Simulation summary

gas-phase reaction InCl2(NMe2) → InCl2 + NMe2
functional: ωB97M(2)//PBE0-D3(BJ)
remark: not checked against measurements
bond dissociation enthalpy (BDE) at 298 K: 241.1 kJ mol⁻¹

CH$_{3}$CH$_{2}$OH(a) → CH$_{3}$CH$_{2}$O(a) + H(a) on the Co(0001) facet
functional: r²SCAN+rVV10//rev-vdW-DF2
remark: the same calculation in rev-vdW-DF2 missed its lab check
E$_{TS}$ − E$_{IS}$, with the adsorbed reactant as initial state: 0.58 eV
E$_{TS}$ relative to the gas-phase reactant: -0.21 eV

α-cristobalite SiO2(101) with 4.9 single silanols per nm², N atom (in C9H24HfN3O3; bonded to 2 C and Hf; one of 3 alike) of the adsorbed product of the step O-Hf(NEtMe)3* + O3 → O-Hf(NEtMe)2(NMeCHMe-OOOH)* (earlier: Hf(NEtMe)4 binds at O-H and loses NEtMe as HNEtMe), coverage 0.61 per nm²
functional: HSE06 ΔSCF on r²SCAN+rVV10 geometries
remark: not checked against measurements; the product may have lower forms
N 1s core-level shift relative to N bonded to 2 C and one Hf in gas-phase Hf(NEtMe)4: 0.11 eV

gaseous La(OMe)3, name: trimethoxolanthanum
functional: binary-encounter-Bethe (BEB) theory on Hartree-Fock orbitals with an ωB97M-V threshold
remark: not checked against measurements; Hartree-Fock's electronic state may differ from DFT's
10 eV total electron ionisation (EI) cross-section: 0.0853 Å²
12 eV total electron ionisation (EI) cross-section: 0.760 Å²
15 eV total electron ionisation (EI) cross-section: 2.33 Å²
20 eV total electron ionisation (EI) cross-section: 6.00 Å²
30 eV total electron ionisation (EI) cross-section: 11.5 Å²
50 eV total electron ionisation (EI) cross-section: 16.8 Å²